{"compound": "Sn5As6", "space_group": "P-3m1", "system": "no spin", "method": "DFT-r2SCAN", "formation energy [eV per atom]": 0.06}
{"compound": "Li11Ti5O16", "space_group": "P-1", "method": "DFT-r2SCAN", "formation energy [eV per atom]": -2.77}
{"compound": "LuIr₃Ge₂", "space_group": "Imma", "method": "DFT (LDA)", "formation energy [eV per atom]": -0.57}
{"compound": "HgSe6S2", "space_group": "C2", "method": "r2SCAN+rVV10", "formation energy [eV per atom]": 0.06}
{"compound": "Mo2GaN", "space_group": "P63/mmc", "method": "DFT-r2SCAN", "formation energy [eV per atom]": -0.20}
{"compound": "KTaW8Se6S12", "space_group": "P63/mmc", "method": "r2SCAN+rVV10", "formation energy [eV per atom]": -0.89}
{"compound": "Co₁₂Ni₉Te₄", "space_group": "P4mm", "method": "DFT-r2SCAN", "formation energy [eV per atom]": -0.02}
{"compound": "Lu₆Rh₈O₂₁", "space_group": "C2/c", "method": "DFT-r2SCAN", "formation energy [eV per atom]": -2.15}
{"compound": "KAg₃GaTa₃O₁₂", "space_group": "P2₁/m", "method": "DFT-PBEsol", "formation energy [eV per atom]": -1.89}
{"compound": "NaLiSnWN4", "space_group": "I-4", "method": "r2SCAN+rVV10", "formation energy [eV per atom]": -0.42}
{"compound": "Li₇Nb₉O₁₈", "space_group": "Cm", "method": "DFT-r2SCAN", "formation energy [eV per atom]": -2.59}
{"compound": "Na2HfMoO6", "space_group": "P21/c", "method": "DFT-r2SCAN", "formation energy [eV per atom]": -2.64}